According to r²SCAN+rVV10 shifted to the HSE06 gap, C11H12Cl2N2OS2 [P-1] has an absorption threshold for vertical transitions at α = 1 μm⁻¹ of 3.96 eV, a calculated onset energy in excess of the band gap Eg of 0.00 eV, an absorption threshold for vertical transitions at α = 10 μm⁻¹ of 4.06 eV, a direct absorption coefficient at 589 nm of 0.00 per μm and an ideal solar cell efficiency for a 0.5 μm thick absorber with direct absorption only of 0.0 %.

According to r²SCAN+U shifted to the HSE06 gap, Li4CrNbO6 [C2] has an absorption threshold for vertical transitions at α = 1 μm⁻¹ of 4.42 eV, a calculated onset energy in excess of the band gap Eg of 0.15 eV, an absorption threshold for vertical transitions at α = 10 μm⁻¹ of 4.63 eV, a direct absorption coefficient at 589 nm of 0.00 per μm and an ideal solar cell efficiency for a 0.5 μm thick absorber with direct absorption only of 0.0 %.

At the r²SCAN+rVV10 shifted to the HSE06 gap level, C24H32Lu2O22 [P-1] shows an absorption threshold for vertical transitions at α = 1 μm⁻¹ of 4.23 eV, a calculated onset energy in excess of the band gap Eg of 0.06 eV, an absorption threshold for vertical transitions at α = 10 μm⁻¹ of 4.51 eV, a direct absorption coefficient at 589 nm of 0.00 per μm and an ideal solar cell efficiency for a 0.5 μm thick absorber with direct absorption only of 0.0 %.

At the r²SCAN+U shifted to the HSE06 gap level, columbite-type NiV2O6 shows an absorption threshold for vertical transitions at α = 1 μm⁻¹ of 3.25 eV, a calculated onset energy in excess of the band gap Eg of 0.19 eV, an absorption threshold for vertical transitions at α = 10 μm⁻¹ of 3.34 eV, a direct absorption coefficient at 589 nm of 0.00 per μm and an ideal solar cell efficiency for a 0.5 μm thick absorber with direct absorption only of 2.4 %.

According to r²SCAN shifted to the HSE06 gap, Zn3MnS4 [Pmn21] has an absorption threshold for vertical transitions at α = 1 μm⁻¹ of 3.47 eV, a calculated onset energy in excess of the band gap Eg of 0.06 eV, an absorption threshold for vertical transitions at α = 10 μm⁻¹ of 3.98 eV, a direct absorption coefficient at 589 nm of 0.00 per μm and an ideal solar cell efficiency for a 0.5 μm thick absorber with direct absorption only of 1.4 %.

At the r²SCAN shifted to the HSE06 gap level, ScNbO4 [Pnc2] shows an absorption threshold for vertical transitions at α = 1 μm⁻¹ of 5.00 eV, a calculated onset energy in excess of the band gap Eg of 0.08 eV, an absorption threshold for vertical transitions at α = 10 μm⁻¹ of 5.26 eV, a direct absorption coefficient at 589 nm of 0.00 per μm and an ideal solar cell efficiency for a 0.5 μm thick absorber with direct absorption only of 0.0 %.

According to r²SCAN+U shifted to the HSE06 gap, Ca3CoScO6 [R-3c] has an absorption threshold for vertical transitions at α = 1 μm⁻¹ of 4.81 eV, a calculated onset energy in excess of the band gap Eg of 0.18 eV, an absorption threshold for vertical transitions at α = 10 μm⁻¹ of 5.05 eV, a direct absorption coefficient at 589 nm of 0.00 per μm and an ideal solar cell efficiency for a 0.5 μm thick absorber with direct absorption only of 0.0 %.

According to r²SCAN shifted to the HSE06 gap, NiScIO6 [P-31c] has an absorption threshold for vertical transitions at α = 1 μm⁻¹ of 4.42 eV, a calculated onset energy in excess of the band gap Eg of 0.59 eV, an absorption threshold for vertical transitions at α = 10 μm⁻¹ of 4.79 eV, a direct absorption coefficient at 589 nm of 0.00 per μm and an ideal solar cell efficiency for a 0.5 μm thick absorber with direct absorption only of 0.0 %.

At the r²SCAN+rVV10 shifted to the HSE06 gap level, InRuF6 [C2/m] shows an absorption threshold for vertical transitions at α = 1 μm⁻¹ of 2.90 eV, a calculated onset energy in excess of the band gap Eg of 0.05 eV, an absorption threshold for vertical transitions at α = 10 μm⁻¹ of 4.30 eV, a direct absorption coefficient at 589 nm of 0.00 per μm and an ideal solar cell efficiency for a 0.5 μm thick absorber with direct absorption only of 1.0 %.

At the r²SCAN+rVV10 shifted to the HSE06 gap level, C13H7Cl3O2 [P-1] shows an absorption threshold for vertical transitions at α = 1 μm⁻¹ of 4.34 eV, a calculated onset energy in excess of the band gap Eg of 0.09 eV, an absorption threshold for vertical transitions at α = 10 μm⁻¹ of 4.51 eV, a direct absorption coefficient at 589 nm of 0.00 per μm and an ideal solar cell efficiency for a 0.5 μm thick absorber with direct absorption only of 0.0 %.

According to r²SCAN+rVV10 shifted to the HSE06 gap, K3ThCl7 [Cm] has an absorption threshold for vertical transitions at α = 1 μm⁻¹ of 6.11 eV, a calculated onset energy in excess of the band gap Eg of 0.11 eV, an absorption threshold for vertical transitions at α = 10 μm⁻¹ of 6.32 eV, a direct absorption coefficient at 589 nm of 0.00 per μm and an ideal solar cell efficiency for a 0.5 μm thick absorber with direct absorption only of 0.0 %.

At the r²SCAN+U shifted to the HSE06 gap level, Sr6MnIn(BO3)6 [P-1] shows an absorption threshold for vertical transitions at α = 1 μm⁻¹ of 3.97 eV, a calculated onset energy in excess of the band gap Eg of 0.95 eV, an absorption threshold for vertical transitions at α = 10 μm⁻¹ of 4.14 eV, a direct absorption coefficient at 589 nm of 0.00 per μm and an ideal solar cell efficiency for a 0.5 μm thick absorber with direct absorption only of 0.1 %.